- NaLiBi2Hf4O12 [Pm]: r2SCAN ⟨d⟩ from the Bi site to its 8 NNs 2.520 Å